Calculated properties

| compound | space group | case | theory | remark | E$_a$ for diffusion at constant c$_v$ [eV] |
|---|---|---|---|---|---|
| TiSi | Pnma | vacancy-mediated migration of Sb, on the Si site, paired with a V_Si, axes b < c < a | PBEsol on r²SCAN geometries | the same calculation in r2SCAN missed its lab check | 2.94 |
| MoP | P-6m2 | vacancy-mediated migration of Ti, substitutional on the Mo site, paired with V_Mo | optB86b-vdW on r²SCAN geometries | the same calculation in r2SCAN missed its lab check; a structure wasn't relaxed in its final electronic state; a saddle isn't fully relaxed | 3.96 |
| TaN | P-6m2 | vacancy-mediated migration of Zn, substitutional on the N site, paired with V_N | RPBE on r²SCAN geometries | the same calculation in r2SCAN missed its lab check; may not be converged with the cell's size | 2.45 |
| IrAl | Pm-3m | Re migration by the vacancy mechanism, on Ir's site, paired with a vacancy of Ir | RPBE on r²SCAN geometries | the same calculation in r2SCAN missed its lab check; may not be converged with the cell's size; an upper bound | 5.32 |
| NbB$_2$ | P6/mmm | vacancy-mediated migration of Sb, substitutional on the Nb site, paired with V_Nb | PBEsol on r²SCAN geometries | the same calculation in r2SCAN missed its lab check | 5.08 |
| MoSi$_2$ | I4/mmm | vacancy-mediated migration of Co, substitutional on the Si site, paired with V_Si | optB86b-vdW on r²SCAN geometries | the same calculation in r2SCAN missed its lab check; may not be converged with the cell's size; an upper bound | 0.49 |
| VN | P-6m2 | vacancy-mediated migration of Fe, on the V sublattice, in a pair with one V vacancy | optB86b-vdW on r²SCAN geometries | the same calculation in r2SCAN missed its lab check | 2.29 |
| HfC | Fm-3m | vacancy-mediated migration of Y, substitutional on the Hf site, paired with V_Hf | optB86b-vdW on r²SCAN geometries | the same calculation in r2SCAN missed its lab check; a lower path may be missing | 4.31 |